DFT results

r2SCAN+U+rVV10 gives orthorhombic Ag2CoF5 (Pbam) a G of 23.4 GPa, a Young's modulus of elasticity of 64.2 GPa, a negative ratio of transverse to axial strain of 0.37, a volumetric mass density of 6.37 g/cm3, a bulk modulus under hydrostatic loading of 78.3 GPa and a universal elastic anisotropy (AU) of 0.48.